[r2SCAN] h-BN in P63/mmc, Al on B's site next to C on B's site, at the measured lattice, charge 0, C1 symmetry: interatomic distance d_C–N from the defect C, averaged over 2 adjacent N atoms = 1.389 Å, net integrated spin magnetization = 1 μ_B